Calculated properties

Hafnium at the plutonium position (Hf$_\text{Pu}$) in tetragonal PuRu$_2$Si$_2$ [I4/mmm] (1 of 5 replaced) was studied in N12, where its DOS near E$_F$ (about ±0.4 eV) equals 1.360 states/eV per atom, its spin polarisation near the Fermi level equals 58.78 %, its total magnetization of the cell equals 19.61 μ_B and its largest atomic spin magnetic moment equals 4.869 μ_B. A neutral silver-on-scandium antisite (Ag$_\text{Sc}$) in tetragonal ScAg$_2$Sb [P4/mmm] (32 atoms/cell) was studied in r2SCAN-L, where its DOS near E$_F$ (about ±0.4 eV) equals 0.361 states/eV per atom. Manganese at the cobalt position (Mn$_\text{Co}$) (site 3 of 3) in orthorhombic Co$_5$CuAl$_6$ [Cmmm] (Mn doping level: 10%) was studied in r²SCAN, where its DOS near E$_F$ (about ±0.4 eV) equals 0.426 states/eV per atom, its spin polarisation near the Fermi level equals 4.94 % and its largest atomic spin magnetic moment equals 2.899 μ_B. Within LDA, monoclinic Zr$_6$C$_5$O [C2/m] is found to have a DOS near E$_F$ (about ±0.4 eV) of 0.228 states/eV per atom. Indium at the zinc position (In$_\text{Zn}$) in tetragonal Rh$_2$Zn [I4/mmm] (1 of 9 replaced) was studied in r²SCAN, where its DOS near E$_F$ (about ±0.4 eV) equals 1.105 states/eV per atom. Within r²SCAN, a neutral gold-on-aluminum antisite (Au$_\text{Al}$) (next to 2 Al) in monoclinic La$_3$AuAl$_3$ [C2/m] (42 atoms/cell) is found to have a DOS near E$_F$ (about ±0.4 eV) of 0.625 states/eV per atom. Within GGA-PBEsol, orthorhombic Mn [Cmcm] is found to have a DOS near E$_F$ (about ±0.4 eV) of 1.302 states/eV per atom. A neutral magnesium-on-aluminum antisite (Mg$_\text{Al}$) in tetragonal Mg$_4$La$_5$Al [P4/mmm] (40 atoms/cell) was studied in optB88-vdW, where its DOS near E$_F$ (about ±0.4 eV) equals 0.961 states/eV per atom. Within r²SCAN, a neutral missing titanium atom (v$_\text{Ti}$) (14-fold site) in orthorhombic Ti$_3$InO [Cmcm] (30 atoms/cell) is found to have a DOS near E$_F$ (about ±0.4 eV) of 0.676 states/eV per atom. orthorhombic Ir$_3$RuO$_8$ [Immm] was studied in r²SCAN, where its DOS near E$_F$ (about ±0.4 eV) equals 0.457 states/eV per atom, its Hill shear modulus equals 108.9 GPa, its Hill-averaged Young's modulus equals 291.0 GPa, its alloy formation enthalpy from the P42/mnm parent compounds RuO$_2$ and IrO$_2$ equals -8.433 meV per atom, its Poisson's ratio (Voigt–Reuss–Hill average) equals 0.336 and its polycrystalline longitudinal sound velocity equals 6.464 km s⁻¹. Within LDA, rhombohedral SnGe$_7$ [R3] is found to have a DOS near E$_F$ (about ±0.4 eV) of 0.230 states/eV per atom. A neutral missing zirconium atom (v$_\text{Zr}$) (12-fold site) in monoclinic Zr$_3$Ni$_2$Si$_4$ [C2/m] (27 atoms/cell) was studied in rMS-RPBEl, where its DOS near E$_F$ (about ±0.4 eV) equals 0.478 states/eV per atom. A neutral missing zirconium atom (v$_\text{Zr}$) (site 1 of 2) in monoclinic Zr$_2$Ta$_2$WC$_5$ [Cm] (30 atoms/cell) was studied in r²SCAN, where its DOS near E$_F$ (about ±0.4 eV) equals 0.222 states/eV per atom. Within r²SCAN, Fe substituting for Mn in TiW2Mn [F-43m] (1 in 8) is found to have a DOS near E$_F$ (about ±0.4 eV) of 0.634 states/eV per atom. Within HISS, a neutral germanium-on-niobium antisite (Ge$_\text{Nb}$) in hexagonal NbPtGe [P-6m2] (36 atoms/cell) is found to have a DOS near E$_F$ (about ±0.4 eV) of 0.434 states/eV per atom. Within r²SCAN, Cd substituting for Ga (next to 3 As and 1 Te) in Ga5As3Te3 [Pmm2] (1 in 15) is found to have a DOS near E$_F$ (about ±0.4 eV) of 0.115 states/eV per atom. Within HISS, antimony at the silicon position (Sb$_\text{Si}$) in gamma-Nb$_5$Si$_3$ (1 of 12 replaced) is found to have a DOS near E$_F$ (about ±0.4 eV) of 0.380 states/eV per atom. Within sX-LDA, cubic Mg$_2$Pd$_6$B [Fm-3m] is found to have a DOS near E$_F$ (about ±0.4 eV) of 0.159 states/eV per atom. Within r²SCAN, tin at the germanium position (Sn$_\text{Ge}$) (3-fold site) in monoclinic Ca$_3$Pt$_2$Rh$_2$Ge$_4$ [C2/m] (1 of 12 replaced) is found to have a DOS near E$_F$ (about ±0.4 eV) of 0.382 states/eV per atom. Within PBEsol+SOC, Co5Pd3 [I4/mmm] is found to have a DOS near E$_F$ (about ±0.4 eV) of 1.139 states/eV per atom, a largest atomic spin magnetic moment of 1.812 μ_B and a max. abs. orbital moment on a single atom of 0.095 μ_B. Within r2SCAN+SOC, Nb substituting for Zr in Zr2Rh2Ag [P4/mbm] (1 in 12) is found to have a DOS near E$_F$ (about ±0.4 eV) of 0.645 states/eV per atom. Ti2SSe2Te [Pm] was studied in rev-vdW-DF2, where its DOS near E$_F$ (about ±0.4 eV) equals 0.408 states/eV per atom. Within r²SCAN, Hf2Zr2S5O [Cm] is found to have a DOS near E$_F$ (about ±0.4 eV) of 0.368 states/eV per atom. Within r²SCAN, palladium at the hafnium position (Pd$_\text{Hf}$) in hexagonal HfB$_2$ (1 of 8 replaced) is found to have a DOS near E$_F$ (about ±0.4 eV) of 0.158 states/eV per atom.